Calculated properties

Crystal	Case	Method	Remark	⁷¹Ga quadrupolar coupling constant C_Q [MHz]
amorphous InGaZnO4 of low density (5.53 g/cm³)	Ga atom (bonded to 4 O; 3.41 Å from the defect) at interstitial H (charge +1; as a hydroxyl; nearest metals Zn at 2.5 Å, Ga at 2.7 Å, In at 2.8 Å, Zn at 2.9 Å and Zn at 3.0 Å)	LAK on r2SCAN geometries	such values missed their lab check; a learned potential made the glass	-27.9